crystal & case & method & remark & result \\
\hline
wurtzite gallium mononitride & complex formed by a missing Ga atom and B on the Ga site, spin state with total moment 2 μB for defect charge +1 and 3 μB for defect charge 0 & DD-r2SCAN & the same atoms are lower as another defect; may be a broken-symmetry spin state; the spin is unsure; such values missed their lab check & vertical emission energy if radiative (electron capture at charge +1) 2.16 eV; vertical photoionization energy (electron release from charge 0) 3.21 eV; vertical emission energy if radiative (hole capture at charge 0) 0.48 eV; vertical photoionization energy (hole release from charge +1) 1.53 eV \\
surface-fluorinated ($\bar{1}$11)-oriented monoclinic HfO$_2$ (fluorine areal density 18.3 nm⁻²) & surface F atom (bonded to 2 Hf; 0.4 Å below the adsorbate-free surface's top heavy atom; one of 2 alike) beside intact adsorbed aniline, 0.76 nm⁻² coverage & r2SCAN on r2SCAN+rVV10 geometries & the surface is metastable, as it has a lower form; a bond of the surface opens & Bader charge of F (ground state) -0.72 e; Bader charge of F (with the core hole, counting its charge) 0.00 e; range of the initial-state F 1s shifts over the like atoms (highest less lowest) 0.27 eV \\
dissociative attachment process e + SF$_2$Cl → F⁻ + SFCl in the gas phase & - & B2GP-PLYP-D3(BJ)//ωB97X-D3(BJ) & not checked against measurements & thermochemical threshold energy at 0 K -1.27 eV \\
thermal ALD of Mo3Si on Si-terminated Mo3Si(110) from Mo(N(CH3)2)4, then SiH3Cl & doses: 10 Pa for 2 s then 100 Pa for 10 s, with 5 s purges & a mean-field microkinetic model on rev-vdW-DF2 (worse than guessing on published processes) & this model missed its lab check; growth from the precursor alone may be false; the model has no sink for the precursor's carbon, so any that stays limits growth; some by-products' volatility is assumed; saturation is unsure, as dense layers rebuild the surface; self-limited growth, off the film's composition, with solid C favoured; the precursor alone deposits more if its residues can form a compound; growth that counts as self-limited may still rise with the dose & net Mo growth per cycle (300 °C) 1.1 atoms/nm²; net Si growth per cycle (300 °C) 2.3 atoms/nm²; net Mo growth per cycle (400 °C) 1.5 atoms/nm²; net Si growth per cycle (400 °C) 2.9 atoms/nm² \\
α-cristobalite SiO2(101) with 4.9 Si-H per nm² & etch step (*O)3SiH + HF(g) + NH3(g) → (*O)3SiF + H2(g) + NH3(g) (HF replacing H, with NH3 as the proton's relay), 1.63 nm² cell & r2SCAN+rVV10 & the saddle covers only a later part of the step; charges from the smooth valence density & Bader charge of the reacting Si atom at the transition state 3.20 e; Bader charge of the reacting F atom at the transition state -0.86 e; Bader charge of the reacting N atom at the transition state -1.28 e \\
orthorhombic RuScSi & - & RPBE & not checked against measurements & squared Drude plasma energy (along a) 5.36 eV²; squared Drude plasma energy (along b) 15.1 eV²; squared Drude plasma energy (along c) 9.93 eV² \\
gaseous BCl2(NEtMe) & name: dichloro(ethylmethylamino)borane & CCSD(T)//ωB97X-D3(BJ) & not checked against measurements & adiabatic ionization energy 9.10 eV \\
one Ni atom on free-standing pristine graphene, at 6% biaxial tension & - & rev-vdW-DF2 on r2SCAN+rVV10 geometries & the same calculation in r2SCAN+rVV10 missed its lab check & binding energy (at its deepest site, against the free atom, positive if bound) 2.15 eV; energy relative to the free atom (at the transition state for passing through) 0.98 eV \\
amorphous InGaZnO$_4$ generated with a cooling rate of 270 K/ps & O atom (bonded to 1 In, 1 Ga and 1 Zn; 3.19 Å from the defect) at interstitial H (charge +1; as a hydroxyl; nearest metals Zn at 2.6 Å, In at 2.6 Å, In at 2.7 Å, Ga at 3.4 Å and Ga at 3.4 Å) & r2SCAN & such values missed their lab check; a learned potential made the glass & quadrupole coupling C_Q of ¹⁷O 4.96 MHz; field-gradient asymmetry η 0.47 \\
a-SiO$_2$ between two W(110) contacts (1.8 extra O/nm²) & W atom (bonded to 2 O at 2.04 to 2.25 Å and 7 W at 2.60 to 3.19 Å; in the electrode's outer plane) in a stack & LAK ΔSCF on r2SCAN geometries & atoms' shifts narrowly missed their lab check; one small model of the interface; the stack has a lower, rebuilt form & core-level W 4f7/2 binding energy (from the Fermi level, calibrated to one measured line) 31.23 eV; core-level W 4f binding-energy shift (relative to the mean line inside the electrode) 0.05 eV \\
gaseous MgCl(NMe2)⁺ & doublet, cation of: chloro(dimethylamido)magnesium & ωB97X-D3(BJ) & - & Hirshfeld charge on the Mg atom 0.86 e; Hirshfeld charge on the Cl atom -0.29 e; Hirshfeld charge on the dimethylamido ligand 0.42 e; Hirshfeld spin population on the Mg atom 0.03; Hirshfeld spin population on the Cl atom 0.00; Hirshfeld spin population on the dimethylamido ligand 0.97 \\
TiN (100), bare & reaction Ru(EtCp)2 → Ru(EtCp)* + EtCp* (Ru(EtCp)2 = bis(ethylcyclopentadienyl)ruthenium), surface cell area 1.16 nm² & RPBE//r2SCAN+rVV10 & r2SCAN+rVV10 missed its lab check on barriers; a structure isn't fully relaxed & transition-state energy (relative to the separated reactants) 3.02 eV \\